First-principles data

compound & system & method & remark & result \\
\hline
CF$_{2}$/β-Mo$_{2}$N(001) adsorption system, bare surface & coverage 0.69 per nm², intact & r2SCAN+rVV10 & the surface is metastable, as it has a lower form; at best metastable, as a reacted form is lower in r2SCAN+rVV10; a bond of the surface opens & length of the shortest adsorbate-to-surface F-Mo bond 2.32 Å; length of the shortest adsorbate-to-surface C-Mo bond 2.11 Å; largest change in carbon-fluorine bond length on adsorption 0.208 Å \\
adsorbed MoF$_{6}$ on Mo(110) with preadsorbed NH at 5.3 per nm² & 1.12 nm² cell & rev-vdW-DF2 & the layer rearranges into a higher form than its reference, and a lower one may exist & d(F_ads–Mo_surf), shortest 2.11 Å; maximum Mo-F bond length within the adsorbate 2.08 Å \\